First-principles data

1. LiSm2OsO6 (space group P21/c), (001) surface, ending in half a plane of Sm2O2 over 2 O, LiOs, 2 O, Sm2O2 and 2 O: r2SCAN E_surf 1.80 J m-2
2. CoTa2O6 (space group P42/mnm), (110) surface, ending in 2 O over O: r2SCAN+U E_surf 1.14 J m-2
3. Bi2Se3 (space group C2/m), (40-1)-oriented surface, outermost layer Se, subsurface Bi, Se, Bi and Se: r2SCAN+rVV10 E_surf 0.30 J m-2
4. Sr3Se2S (space group P-3m1), (10-12)-oriented surface, outermost layer Sr3Se2S, subsurface Sr3Se2S: r2SCAN+rVV10 E_surf 0.53 J m-2
5. Au2PtIrBa8 (space group P2/m), (001)-oriented surface, outermost layer half a layer of Au, subsurface 2 Ba: r2SCAN E_surf 0.46 J m-2
6. V2YLaO8 (space group I-4m2), (100)-oriented surface, outermost layer 2 O, subsurface LaYV2O4: r2SCAN E_surf 0.55 J m-2
7. fergusonite NbTbO4, (11-1)-oriented surface, outermost layer O, subsurface Tb: r2SCAN E_surf 1.32 J m-2
8. SrAs2O6 (space group P63/mcm), (10-10)-oriented surface, outermost layer half a layer of SrO2, subsurface As: r2SCAN E_surf 0.97 J m-2
9. Sn3Te2S (space group Immm), (011)-oriented surface, outermost layer half a layer of Sn, subsurface Te, Sn and S: r2SCAN+rVV10 E_surf 0.27 J m-2
10. CsOH·3H2O (space group P21/c), (001) surface, ending in H over H: r2SCAN+rVV10 E_surf 0.31 J m-2
11. Ga3PdRu2 (space group Cmmm), (001)-oriented surface, outermost layer half a layer of Ga, subsurface Ru2Pd: r2SCAN E_surf 2.09 J m-2
12. Sc2CrIrO8 (space group Cmmm), (010) surface, ending in 2 O over Sc2CrIrO4: r2SCAN E_surf 0.65 J m-2